{"formula": "cubic Laves phase Co2Ta", "case": "La dopant on a Ta site, on 1 of 8 sublattice sites", "xc": "DFT-r2SCAN", "remark": "doubtful", "substitution energy [eV]": 2.21}
{"formula": "Ag3TiZn12", "sg": "P4/mmm, tetragonal", "case": "In dopant on an Ag site (site 1 of 2), on 1 of 6 sublattice sites", "xc": "PET-MAD-S 1.6 (machine-learned potential)", "substitution energy [eV]": 0.53}
{"formula": "Al2Cu3GaSe6", "sg": "C2, monoclinic", "case": "Sn dopant on an Al site (site 1 of 3), on 1 of 8 sublattice sites", "xc": "DFT-HSE06", "remark": "doubtful: it includes the strain energy of another functional's geometry", "substitution energy [eV]": 2.66}
{"formula": "D88 pentatitanium trisilicide", "case": "Ru dopant on a Ti site (15-fold site), on 1 of 20 sublattice sites", "xc": "DFT-PBEsol", "substitution energy [eV]": 0.64}
{"formula": "PtAu2Zn", "sg": "P4mm", "case": "Al substituting for Zn, 1 in 8", "xc": "mBEEF", "remark": "doubtful: it includes the strain energy of another functional's geometry", "substitution energy [eV]": -1.34}
{"formula": "3R beta-CCuNS", "sg": "R3m, rhombohedral", "case": "Pt dopant on a Cu site, on 1 of 8 sublattice sites", "xc": "DFT-r2SCAN", "substitution energy [eV]": 1.95}
{"formula": "wolframite-type magnesium wolframate", "case": "Sr dopant on a W site, on 1 of 8 sublattice sites", "xc": "DFT-HSE06", "remark": "doubtful: two programs disagree under PBEsol", "substitution energy [eV]": 8.78}
{"formula": "4Hb-tantalum(IV) selenide", "sg": "P63/mmc, hexagonal", "case": "Br dopant on a Se site (site 2 of 2), on 1 of 32 sublattice sites", "xc": "HSE06+D3(BJ)", "remark": "doubtful: the cells may differ in a second way, such as a distortion that only some of them made, so their differences needn't come from the stated change", "substitution energy [eV]": -0.63}
{"formula": "tetragonal PbTiO3", "sg": "P4mm", "case": "P substituting for Ti, 1 in 8", "xc": "r²SCAN+rVV10", "remark": "doubtful: it relaxed to a cell whose proportions differ from the given one's by over 8%", "substitution energy [eV]": 5.55}
{"formula": "CuLa2LiO2S2", "sg": "P-4m2, tetragonal", "case": "Mg dopant on a Cu site, on 1 of 4 sublattice sites", "xc": "AM05", "remark": "doubtful: it includes the strain energy of another functional's geometry", "substitution energy [eV]": 0.43}
{"formula": "Hf3S7SeZr", "sg": "P3m1, trigonal", "case": "I dopant on a S site (site 1 of 7), on 1 of 28 sublattice sites", "xc": "rVV10", "substitution energy [eV]": 0.70}
{"formula": "C2CoLa", "sg": "Cc, monoclinic", "case": "Ni dopant on a Co site, on 1 of 8 sublattice sites", "xc": "BEEF-vdW", "substitution energy [eV]": -0.03}
{"formula": "Hf5S6Se2Te2", "sg": "Cm, monoclinic", "case": "Lu dopant on a Hf site (next to 4 S, 1 Se and 1 Te), on 1 of 10 sublattice sites", "xc": "HSE06+D3(BJ)", "remark": "doubtful", "substitution energy [eV]": -0.41}
{"formula": "Cd2Se3Zn", "sg": "Imm2, orthorhombic", "case": "Au dopant on a Cd site, on 1 of 10 sublattice sites", "xc": "DFT-r2SCAN", "substitution energy [eV]": 2.46}
{"formula": "2H-carborundum", "sg": "P63mc, hexagonal", "case": "Se dopant on a C site, on 1 of 36 sublattice sites", "xc": "DFT (LDA)", "remark": "doubtful: it includes the strain energy of another functional's geometry", "substitution energy [eV]": 5.48}
{"formula": "Ba2AgZn3", "sg": "Fmmm", "case": "Li substituting for Ag, 1 in 4", "xc": "DFT-r2SCAN", "substitution energy [eV]": 0.58}